- α-cristobalite SiO2(101) with 4.9 single silanols per nm², reaction O-AlMeCl* + H2 → O-AlHCl* + CH4 (co-reactant's ligand exchange; following O-H* + AlMe2Cl → O-AlMeCl* + CH4; the grafted Al is bonded to one O and one OH of the surface), 1.63 nm² cell: transition-state theory on r2SCAN+rVV10 (remark: this method missed its lab check on barriers) log10 of the pseudo-first-order rate constant (s⁻¹) for reaction of a free site with the gas at 1 Torr and 100 °C -20.9, log10 of the pseudo-first-order rate constant (s⁻¹) for reaction of a free site with the gas at 1 Torr and 200 °C -15.8, log10 of the pseudo-first-order rate constant (s⁻¹) for reaction of a free site with the gas at 1 Torr and 300 °C -12.5, log10 of the pseudo-first-order rate constant (s⁻¹) for reaction of a free site with the gas at 1 Torr and 400 °C -10.1
- I/Si(100)-(2×1) with I-Si-Si-I dimers, etch step (*Si)2(*SiI)SiI + HF(g) → (*Si)2SiIF + *SiHI (HF breaking the Si-Si dimer bond), lateral cell size: 1.18 nm²: transition-state theory on HSE06-D3(BJ)//r2SCAN+rVV10 with a ωB97M-V cluster correction (remark: r2SCAN+rVV10 missed its lab check on barriers; a higher saddle may lie on the way; a lower path may exist; includes the strain of a crowded layer) log₁₀[r(1 Torr, 25 °C)/s⁻¹] for reaction from the gas phase (r per free site) -35.7, log₁₀[r(1 Torr, 250 °C)/s⁻¹] for reaction from the gas phase (r per free site) -19.1, log₁₀[r(1 Torr, 600 °C)/s⁻¹] for reaction from the gas phase (r per free site) -10.2, log10 of the rate constant in s⁻¹ for reaction from the adsorbed state at 25 °C -30.1, log10 of the rate constant in s⁻¹ for reaction from the adsorbed state at 250 °C -12.3
- Ge(100)-(2×1), with one I on each dimer atom, etch step (*Ge)2(*GeI)GeI + H2O(g) → (*Ge)2GeI(OH) + *GeHI (H2O breaking the Ge-Ge dimer bond), 1.28 nm² cell: transition-state theory on HSE06-D3(BJ)//r2SCAN+rVV10 (remark: r2SCAN+rVV10 missed its lab check on barriers) log10 of the rate of passing over the activation barrier in s⁻¹ per available site, gas reactant at 1 Torr, 25 °C -30.5, log10 of the rate of passing over the activation barrier in s⁻¹ per available site, gas reactant at 1 Torr, 250 °C -16.5, log10 of the rate of passing over the activation barrier in s⁻¹ per available site, gas reactant at 1 Torr, 600 °C -8.9, log10 of the rate constant (s⁻¹) from the adsorbed state at 25 °C -24.6, log10 of the rate constant (s⁻¹) from the adsorbed state at 250 °C -9.5
- β-Si3N4(0001) with NH2 and NH coverages of 6.0 and 6.0 nm⁻², etch step (*N)2SiF2 + PF3(g) → (*N)SiF3 + *N(PF2) (PF3 breaking the Si-N back bond; once the site has reacted with 1 HF; the site also has a dative bond to *NH2), lateral cell size: 1.50 nm²: transition-state theory on rev-vdW-DF2//r2SCAN+rVV10 (remark: r2SCAN+rVV10 missed its lab check on barriers; other bonds change too) log₁₀[r(1 Torr, 25 °C)/s⁻¹] for reaction from the gas phase (r per free site) -30.7, log₁₀[r(1 Torr, 250 °C)/s⁻¹] for reaction from the gas phase (r per free site) -17.3, log₁₀[r(1 Torr, 600 °C)/s⁻¹] for reaction from the gas phase (r per free site) -9.9, log10 of the rate constant in s⁻¹ for reaction from the adsorbed state at 25 °C -25.9, log10 of the rate constant in s⁻¹ for reaction from the adsorbed state at 250 °C -10.1, log10 of the rate constant in s⁻¹ for reaction from the adsorbed state at 600 °C -1.6
- Si0.5Ge0.5(100)-(2×1) surface, each dimer atom capped by one H, etch step Cl2(g) → Cl (on a further Ge) + Cl (on a further Si), with the surface's Si-Ge parted (the first reaction of Cl2 near the Si-Ge dimer bond of (*Ge)2(*GeH)SiH), near the site: one Ge atom starts bonded to H at 1.54, Si at 2.40, Si at 2.41, Si at 2.44 Å, 1.22 nm² cell: transition-state theory on r2SCAN+rVV10 (remark: this method missed its lab check on barriers; another bond may react more easily; one random arrangement of the alloy) log10 of the rate of passing over the activation barrier in s⁻¹ per available site, gas reactant at 1 Torr, 25 °C 1.0, log10 of the rate of passing over the activation barrier in s⁻¹ per available site, gas reactant at 1 Torr, 250 °C 1.6, log10 of the rate of passing over the activation barrier in s⁻¹ per available site, gas reactant at 1 Torr, 600 °C 2.1, log10 of the rate constant (s⁻¹) from the adsorbed state at 25 °C 7.1, log10 of the rate constant (s⁻¹) from the adsorbed state at 250 °C 9.2, log10 of the rate constant (s⁻¹) from the adsorbed state at 600 °C 10.3
- chlorinated (-111)-oriented slab of monoclinic HfO2 with 9.2 × 10¹⁴ chlorine atoms per cm², ligand transfer Cl* + Htfac → tfac* + HCl (tfac = trifluoroacetylacetonate), which hands tfac to a top Hf atom (originally bonded to 4 O and 3 Cl), in-plane supercell area: 1.31 nm2: transition-state theory on RPBE//r2SCAN+rVV10 (remark: r2SCAN+rVV10 missed its lab check on barriers; a higher saddle may lie on the way; a lower path may exist; includes the strain of a crowded layer) log10 of the rate of passing over the activation barrier in s⁻¹ per available site, gas reactant at 1 Torr, 150 °C -24.0, log10 of the rate of passing over the activation barrier in s⁻¹ per available site, gas reactant at 1 Torr, 250 °C -19.4, log10 of the rate of passing over the activation barrier in s⁻¹ per available site, gas reactant at 1 Torr, 350 °C -16.3